Formula; Space group; System; Functional; Remark; Formation energy (E_F = E_g/2) [eV]
cotunnite-type CaH2; Pnma; interstitial Ca, in the growth that favours it most; r2SCAN with HSE06 band edges; -; 2.77
Dy2ZnS4; Pnma; vacant S site, Wyckoff position 8d at (0.17, 0.52, 0.25), chemical potential limit that minimizes the defect formation energy; r2SCAN with HSE06 band edges; further charges may be stable; 1.50
YAB (YAl3(BO3)4); -; Eu substituting for Y, in the growth environment that most promotes this defect; r2SCAN with HSE06 band edges; -; -0.06
RbNaS; P4/nmm; P substituting for S, in the growth environment that most promotes this defect; r2SCAN+rVV10 with HSE06 band edges; -; 0.91
Er2MgSe4 spinel; -; interstitial Mg, in the growth environment that most promotes this defect; r2SCAN+rVV10 with HSE06 band edges; further charges may be stable; -0.50
MgBeSe2; I-42d; interstitial Se, in the growth environment that most promotes this defect; r2SCAN with HSE06 band edges; further charges may be stable; 1.98
La2O2(O2); C2/m; C substituting for O, 4i, frac. coords. 0.43 0 0.57, atomic μ fixed by the host's decomposition phases; r2SCAN with HSE06 band edges; -; 8.63
Cu2HgSnTe2Se2; C2; F on Se's site, in the growth that favours it most; r2SCAN+rVV10 with HSE06 band edges; -; 1.37
BaAs2; P21/c; Ba vacancy, site 2a at 0 0 0, in the growth that favours it most; r2SCAN+rVV10 with HSE06 band edges; The perfect crystal gains by a distortion that a defect or a carrier set off in another calculation, so it is probably unstable at 0 K, and these numbers are for the undistorted form; 1.08
CdIn2GeAs4; I-42m; Al substituting for Ge, in the growth environment that most promotes this defect; r2SCAN+rVV10 with HSE06 band edges; -; 0.35
LaMg2NbN4; Pmn21; vacant N site, 4b lattice site, (x, y, z) = (0.22, 0.66, 0.61), growth limit where this defect forms most easily; r2SCAN with HSE06 band edges; further charges may be stable; 0.91
Ag2InAlSe4; I-4; Ag on the In site, in the growth environment that most promotes this defect; r2SCAN+rVV10 with HSE06 band edges; further charges may be stable; 1.02
Cd3BeS4; I-42m; In substituting for Cd, Wyckoff position 4d (0, 0.5, 0.25), growth conditions most favorable for the defect; r2SCAN with HSE06 band edges; further charges may be stable; -0.41
1T-HfSe2; P-3m1; Sc on Hf's site, in the growth that favours it most; r2SCAN+rVV10 with HSE06 band edges; -; -0.02
DyMoO4Cl; C2/m; interstitial O, in the growth environment that most promotes this defect; r2SCAN with HSE06 band edges; -; 3.12
Ba(NO3)Cl; Pnma; interstitial O, in equilibrium with the phases into which the crystal would decompose; r2SCAN with HSE06 band edges; further charges may be stable; 1.76
kyawthuite (BiSbO4); -; F substituting for O, Wyckoff position 8f (0.1, 0.09, 0.96), at the chemical potential limit most favorable to the defect; r2SCAN with HSE06 band edges; -; -0.15
CaAl2Si2-type BaMg2As2; P-3m1; interstitial As, in the growth that favours it most; r2SCAN+rVV10 with HSE06 band edges; further charges may be stable; 2.37
InTe; R-3m; O substituting for Te, in the growth environment that most promotes this defect; r2SCAN+rVV10 with HSE06 band edges; -; 1.21
Zn2TeSe; I-42d; Se on Zn's site, in the growth that favours it most; r2SCAN+rVV10 with HSE06 band edges; -; 2.38
GaAlO3; R32; Cl substituting for O, Wyckoff position 9d at (0.32, 0, 0), chemical potential limit that minimizes the defect formation energy; r2SCAN with HSE06 band edges; further charges may be stable; 2.80
SiC; P63mc; P on Si's site, site 2b at 1/3 2/3 0.44, in the growth that favours it most; r2SCAN with HSE06 band edges; further charges may be stable; 0.07
α-Ga2O3; R-3c; Cl on O's site, in the growth that favours it most; r2SCAN with HSE06 band edges; further charges may be stable; 1.73
MgZnS2; P-4m2; N substituting for S, in the growth environment that most promotes this defect; r2SCAN with HSE06 band edges; -; 1.81